DFT results

When Zr2HfBa3O9 (Cmmm) is calculated with PBEsol, the volume is 14.6 Å³/atom.

When SrMnSO2 (P4/mmm) is calculated with PBE (remark: not the ground state), the magnetic moment is 0.67 μB/atom.